Calculated properties

Compound; Space group; System; Theory; Remark; Mean electron mass [electron masses]; observed
Ca4AgAuO6; Cmcm, #63; pressure: 20 GPa; r2SCAN meta-GGA; doubtful: the result may have an error that comes from the set-up or the analysis; 0.76; -
CsKInBi; R3m, #160; -; HSE06 hybrid DFT; -; 0.42; -
C18H10Cl2; P-1; -; HSE06+D3(BJ); doubtful; 4.08; -
Ba2GeSe4; P21/m, #11; (100) in-plane biaxial strain of +1%; DFT (PBEsol); -; 0.32; -
vacancy-ordered double perovskite Rb2SeBr6; Fm-3m; +1.2% uniaxial strain along [111]; HSE06 hybrid DFT; doubtful; 0.42; -
KAgCdS2; P2/c, #13; -; OFR2; -; 0.46; -
C24H56BiI9N4; P-1, #2; -; DFT (PBEsol); doubtful: the cell isn't fully relaxed; 4.29; -
Mg3As2O8; Cmce, #64; -; r2SCAN meta-GGA; -; 0.40; -
C16H12S2; P21; -; DFT-LDA; doubtful; 5.98; -
elpasolite Cs2NaYbCl6; -; (001) in-plane biaxial strain of -1.2%; TASK; -; 1.48; -
Ga8Te5Se3; Pm, #6; Pm-type order, 36% pairs of dissimilar atoms; AK13; doubtful; 0.34; -
TlCu7O4; C2/m, #12; -; DFT (PBEsol); -; 0.15; -
MgZn2SeTe2; P3m1, #156; -; r2SCAN meta-GGA; -; 0.14; -
Sn3Ge2SiN8; R3m, #160; -; GLLB-SC; -; 0.21; -
C2H6Zn; P21/c, #14; in the C2H6Hg lattice; r2SCAN+D3(BJ); -; 0.64; -
ScHfNO2; I212121, #24; -; mBEEF; -; 0.68; -
GeTiO3; P4mm, #99; pressure: 12 GPa; r2SCAN meta-GGA; doubtful; 0.99; -
AlGaNb2O8; Cm, #8; uniaxially strained by +1% along [001], zero transverse strain; r2SCAN meta-GGA; doubtful: a control may not isolate what it is meant to, or may not be quite as described; 1.52; -
In3Al2P3Sb2; Imm2, #44; -; WC; -; 0.06; -
demicheleite-(Br) (BiSBr); -; (010) in-plane biaxial strain of +3.6%; rev-vdW-DF2; -; 0.38; -
COSe; R3m, #160; pressure: 2 GPa; r2SCAN+D3(BJ); doubtful; 1.31; -
LiSb3O4Br2; Amm2, #38; +2% biaxial strain parallel to (100), zero out-of-plane strain; HSE06 hybrid DFT; -; 0.50; -
Sc7AlN8; Imm2, #44; pressure: 8 GPa; mBJ; -; 0.56; -
Mg8SeTe7; Fmm2, #42; (100) in-plane biaxial strain of -1.5%; r2SCAN meta-GGA; -; 0.25; -
C4S6; P21/c; at 3 GPa; DFT-LDA; -; 0.89; -
C7H7NO2S4; P21/c; -; PBEsol+D3(BJ); -; 3.42; -
fcc Ar; -; pressure: 6 GPa; MS1; -; 0.48; Ar (solid, Fm-3m) at ambient pressure: electron mass = 0.45 m_e (from Wannier series of methyl iodide impurity, impurity absorption spectra)
MgSn2I6; C2/m, #12; -; MS-PBEl; -; 0.46; -
Sr3HfMn2O9; P-3m1, #164; -; TASK; doubtful; 0.65; -
Sr2LuBiO6; C2/m, #12; (010) in-plane biaxial strain of -0.8%; DFT (PBEsol); -; 0.47; -
Cs2Rb2HgSb2; R-3m, #166; (0001) in-plane biaxial strain of -1%; HSE06 hybrid DFT; -; 0.28; -
TiSiC2; P63mc; +1.5% uniaxial strain along [11-20]; mBJ; -; 0.82; -